[ωB97M-V/SMD//B3LYP-D4 with no outer waters] aqueous [Cd(OH)2(H2O)3], distorted square pyramidal, singlet: HOMO energy = -9.988 eV, LUMO level (possibly a diffuse orbital) = 0.489 eV, continuum solvation energy = -181.5 kJ/mol, total dipole moment = 7.21 D
[ωB97M-V/SMD//B3LYP-D4 with no outer waters] aqueous [WO3(C6H4O2)(H2O)]²⁻ ion, distorted octahedral, singlet, ligand bound by 2 phenolic O; ligand, in any protonation state: catecholate: HOMO energy = -7.421 eV, LUMO level (possibly a diffuse orbital) = 0.999 eV, continuum solvation energy = -871.2 kJ/mol, molecular dipole moment referenced to the center of mass = 12.12 D
[ωB97M-V/SMD//B3LYP-D4 with no outer waters] aqueous [RuF4(OH)(H2O)]²⁻ ion, octahedral, spin multiplicity 2: HOMO energy = -7.724 eV, LUMO level (possibly a diffuse orbital) = 0.971 eV, continuum solvation energy = -964.2 kJ/mol, molecular dipole moment referenced to the center of mass = 8.49 D
[ωB97M-V/SMD//B3LYP-D4 with no outer waters] aqueous [Hg(C6H5N3)(OH)(H2O)2]⁺, distorted seesaw, singlet, ligand bound by 1 ring N, protonated at ring N; ligand, in any protonation state: benzotriazole: HOMO energy = -9.517 eV, LUMO level (possibly a diffuse orbital) = -0.081 eV, continuum solvation energy = -297.4 kJ/mol, molecular dipole moment referenced to the center of mass = 11.75 D
[ωB97M-V/SMD//B3LYP-D4 with no outer waters] [Cu(C2H7NO)(OH)(H2O)2]+ in water, square pyramidal, doublet, ligand bound by 1 alcohol OH and 1 amine N, protonated at coordinated alcohol O; ligand, in any protonation state: ethanolamine: HOMO energy = -10.056 eV, LUMO level (possibly a diffuse orbital) = -0.379 eV, continuum solvation energy = -330.1 kJ/mol, molecular dipole moment referenced to the center of mass = 9.56 D
[ωB97M-V/SMD//B3LYP-D4 with no outer waters] aqueous-phase [Si(C6H6O7)(OH)2(H2O)], trigonal bipyramidal, singlet, ligand bound by 1 alcohol O and 1 carboxyl O, protonated at carboxyl O ×2; ligand, in any protonation state: citrate: HOMO energy = -10.431 eV, LUMO level (possibly a diffuse orbital) = 0.610 eV, continuum solvation energy = -162.2 kJ/mol, total dipole moment = 9.96 D
[ωB97M-V/SMD//B3LYP-D4 with no outer waters] [Ga(HO2)(H2O)5]²⁺(aq), octahedral, singlet, ligand bound by 1 O, protonated at O; ligand, in any protonation state: peroxide: HOMO energy = -10.285 eV, LUMO level (possibly a diffuse orbital) = 0.216 eV, continuum solvation energy = -998.5 kJ/mol, molecular dipole moment referenced to the center of mass = 9.33 D
[ωB97M-V/SMD//B3LYP-D4 with no outer waters] aqueous [In(C2H4N4)(H2O)5]³⁺ ion, octahedral, singlet, ligand bound by 1 ring N, protonated at ring N; ligand, in any protonation state: 3-amino-1,2,4-triazole: HOMO energy = -9.448 eV, LUMO level (possibly a diffuse orbital) = -0.087 eV, continuum solvation energy = -1769.3 kJ/mol, molecular dipole moment referenced to the center of mass = 8.40 D